Computed values

Mg(NH$_{2}$)$_{2}$⁺ → NH$_{2}$⁺ + Mg(NH$_{2}$) (gas phase)
functional: ωB97M-V//ωB97X-D3(BJ)
remark: not checked against measurements
dissociation energy at 0 K: 6.23 eV